Computed values

Task: estimate the rev-vdW-DF2//r2SCAN+rVV10 result for the etch step (*Ge)(*GeH)(*Si)Si(OH) + H2O(g) → (*GeH)(*Si)Si(OH)2 + *GeH (H2O breaking the Si-Ge back bond) on Si0.5Ge0.5(100), with OH on each dimer's Si and H on its Ge, on alternate sides of the row (at the Si that starts bonded to O at 1.66, Si at 2.36, Ge at 2.39 and Ge at 2.47 Å, whose 2.39 Å bond breaks, 1.22 nm² cell) (remark: r2SCAN+rVV10 missed its lab check on barriers; one random arrangement of the alloy).
Answer: activation barrier relative to the adsorbed reactants 1.48 eV, TS energy relative to isolated reactants 0.82 eV and reverse barrier 1.03 eV

Task: estimate the r2SCAN+rVV10 result for the etch step ClF3(g) → ClF2 (near the surface, with no covalent bond to it) + F (on 1 S), where the ClF2 is held as an anion (ClF3 breaking its Cl-F bond) on monolayer MoS2 (1.40 nm² cell) (remark: not checked against measurements).
Answer: activation barrier relative to the adsorbed state 0.39 eV, transition state energy with respect to the separated reactants 0.03 eV, reverse barrier 0.44 eV and overall energy barrier (largest energy rise from any state to any later state) 0.39 eV

Q: What does RPBE//r2SCAN+rVV10 give for the etch step (*N)3Si(NH2) + H2O(g) → (*N)3Si(OH) + NH3(g) (H2O replacing NH2) on amorphous Si3N4 with 4.3 NH2 and 4.3 NH per nm² (at the Si that starts bonded to N at 1.73, N at 1.73, N at 1.79 and N at 1.79 Å, whose 1.73 Å bond breaks, 1.16 nm² cell) (remark: r2SCAN+rVV10 missed its lab check on barriers; its edge-sharing tetrahedra may be unusually reactive; one patch of a glass that a learned potential made; one site of one small amorphous model; the surface is metastable, as it has a lower form)?
A: The activation barrier relative to the adsorbed reactants is 1.42 eV, the TS energy relative to isolated reactants is 1.13 eV and the energy barrier for the back reaction from the adsorbed product complex is 1.69 eV.

Task: estimate the RPBE//r2SCAN+rVV10 result for the reaction SiCl4(g) → SiCl3* + Cl* (dissociative adsorption) at two top atoms that surface each other across a trough (bare Si and bare Si) on otherwise H-saturated Si(110) (periodic surface cell, 1.25 nm²) (remark: r2SCAN+rVV10 missed its lab check on barriers).
Answer: activation barrier relative to the adsorbed state 0.74 eV, E$_{TS}$ relative to separated reactants 0.94 eV, reverse barrier 2.19 eV and overall activation energy, largest rise from any state to a later one 0.94 eV